According to r2SCAN on r2SCAN+rVV10 geometries, reacted EtI (split into C2H5 (on W) and I (on W)) on bare W(110) (coverage 0.88 per nm²) (remark: other products may be lower) has a work function with the adsorbate of 4.02 eV.